First-principles data

PBEsol gives a dilute Hg impurity in NiPdSi$_2$ (space group P2$_1$/m) a heat of solution of mercury on the silicon sublattice of 1.29 eV, a Si-site substitutional solution enthalpy of Hg at solute saturation of 1.29 eV and a Hg_Si defect relaxation volume ΔV$_{rel}$ of 7.4 Å3.